Simulation summary

Crystal  Symmetry  Case  Method  Remark  Result  experiment
KIO$_3$  R3c  calcium at the potassium position, 1 in every 8 substituted  hybrid DFT (HSE06)  -  computed widest gap near the Fermi level 3.319 eV; computed gap between filled and empty levels 0.000 eV  undoped KIO3 (P1): optical gap = 4.02 eV (single crystal, 298 K, optical absorption edge)
KAgRuF$_6$  P312  neutral helium interstitial, 27-atom simulation cell  r²SCANh  -  net spin moment of the cell 6 μB  -
(11-20) InAl$_3$As$_2$Sb$_2$ surface  R3m  10.6 Å slab  r²SCAN+D3(BJ)-ATM  -  ionization energy 5.16 eV  -
La2PtAs2  P63/mmc  -  PET-OMat-S (machine-learned potential)  -  formation energy -1.41 eV per atom  -
(11-20) CdZn$_4$SeTe$_4$ surface  R3m  4.3 Å slab  DFT (LDA)  doubtful: it includes the strain energy of another functional's geometry  surface energy 0.40 J/m²  -
Pb$_2$CdS$_2$Se  I4/mmm  gallium at the lead position, 1 in every 10 substituted  BEEF-vdW  -  density of states within about 0.4 eV of the Fermi level 0.155 states/eV per atom  -
CoO2  -  Ni substituting for Co in a sheet, 1 in 12  hybrid DFT (HSE06)  -  net spin moment of the cell 11 μB; largest spin moment on one atom 1.087 μB  -
Pd3AuBi2Sb6  R-3  neutral Bi-on-Au antisite, 48-atom cell  hybrid DFT (HSE06)  -  density of states within about 0.4 eV of the Fermi level 0.357 states/eV per atom  -
(100) LaRu$_2$Ge$_2$ surface  I4/mmm  4.3 Å slab  DFT (r2SCAN)  -  density of states within about 0.2 eV of the Fermi level 0.981 states/eV per atom  -
HgGeTe  P3m1  neutral germanium vacancy, 27-atom simulation cell  hybrid DFT (HSE06)  -  density of states within about 0.4 eV of the Fermi level 0.231 states/eV per atom  -
Ni4ZnAl3  P4/mmm  (110) surface, 8.1 Å film  SG4  -  density of states within about 0.2 eV of the Fermi level 0.544 states/eV per atom  -
ZrTi$_3$Pt$_4$Si$_4$  Pm  magnesium at the titanium position (site 1 of 3), 1 in every 6 substituted  DFT (r2SCAN)  -  density of states within about 0.4 eV of the Fermi level 0.423 states/eV per atom  -
(101) AgAlSe$_2$ surface  P4$_2$/m  8.6 Å slab  HSEsol  -  electron affinity 3.17 eV  -
HgZn$_4$STe$_4$  F222  -  DFT (LDA)  -  volume 26.1 Å³ per atom  -
Sr$_2$CaPt$_6$PdB$_2$  C2/m  aluminum at the platinum position, 1 in every 18 substituted  r²SCAN+D3(BJ)-ATM  -  density of states within about 0.4 eV of the Fermi level 0.294 states/eV per atom  -
Y$_5$AgCu$_2$  I4/mcm  neutral copper self-interstitial, 32-atom simulation cell  DFT-PBEsol  -  density of states within about 0.4 eV of the Fermi level 1.113 states/eV per atom  -
(11-20) In$_2$Al$_3$P$_5$ surface  R3m  4.0 Å slab  DFT-PBEsol  -  ionization energy 5.77 eV  -
Sr$_2$Cu$_4$GeP$_3$  P-4m2  neutral germanium self-interstitial, 40-atom simulation cell  DFT-PBEsol  -  density of states within about 0.4 eV of the Fermi level 0.285 states/eV per atom  -
InGaSe$_2$  P3m1  two-dimensional (2D) nanosheet, 3-layer slab  r²SCAN+D3(BJ)  -  computed smallest direct gap 1.306 eV  -
Pt$_7$Cu  Fm-3m  tin at the platinum position (next to 2 Cu and 10 Pt), 1 in every 28 substituted  SOGGA  doubtful: it includes the strain energy of another functional's geometry  substitution energy -1.23 eV  -
PtAuGa2  Pmc21  (110) surface, 9.3 Å film  r²SCAN+SOC  -  density of states within about 0.2 eV of the Fermi level 0.279 states/eV per atom  -
InNbO4  P2/c  Ag substituting for In, 25% Ag  DD-RSH-CAM  doubtful: the cells may differ in a second way, such as a distortion that only some of them made, so their differences needn't come from the stated change  computed widest gap near the Fermi level 3.107 eV; computed gap between filled and empty levels 3.107 eV  -
Hf$_6$CN$_5$  R-3  neutral carbon-on-nitrogen antisite defect (site 2 of 3), 48-atom simulation cell  DFT (r2SCAN)  -  density of states within about 0.4 eV of the Fermi level 0.214 states/eV per atom  -
AlIn$_2$Ga$_3$PAs$_5$  R3  -  DFT (r2SCAN)  -  hole mass (harmonic mean over directions) 0.159 m_e; median energy of the optical transitions 4.101 eV; energy of mixing from In3Ga3PAs5 and Al3Ga3PAs5 in the R3 structure -0.460 meV/atom  -
Sr$_6$Ru$_3$O$_{14}$  P3  iridium at the ruthenium position (site 2 of 3), 1 in every 6 substituted  DFT-PBEsol  not the ground state; doubtful: two programs disagree under PBEsol  density of states within about 0.4 eV of the Fermi level 0.419 states/eV per atom; spin polarisation near the Fermi level -7.22 %; net spin moment of the cell 10.32 μB; largest spin moment on one atom 1.545 μB  -
(001) Y$_2$Pt$_2$In$_3$ surface  C2/m  6.8 Å slab  hybrid DFT (HSE06)  -  work function 4.06 eV  -
(11-20) Ga$_2$AlB$_2$As$_5$ surface  R3m  7.5 Å slab  DFT (LDA)  -  electron affinity 4.33 eV  -
cubic perovskite ScRh$_3$B  -  neutral rhodium self-interstitial, 35-atom simulation cell  DFT-PBEsol  -  density of states within about 0.4 eV of the Fermi level 0.559 states/eV per atom  -
Hf4AlP  P4/mcc  (101) surface, 8.2 Å film  DFT (r2SCAN)  -  work function 3.57 eV  -
ZnGeO$_3$ ilmenite  -  gold at the germanium position, 1 in every 8 substituted  hybrid DFT (HSE06)  -  lattice constant a 5.010 Å; lattice constant c 13.94 Å; mean distance from the doped site to its 6 nearest neighbours 2.061 Å; change in volume per atom 2.155 %  -
LiAg$_3$I$_4$  I-42m  neutral lithium-on-silver antisite defect (site 1 of 2), 32-atom supercell, elemental reference states  DFT-PBEsol  -  formation energy -2.04 eV  -
NbMnRh6  P4/mmm, no. 123  -  DFT (r2SCAN)  -  density of states within about 0.4 eV of the Fermi level 0.880 states/eV per atom; spin polarisation near the Fermi level 13.87 %; largest spin moment on one atom 3.953 μB  -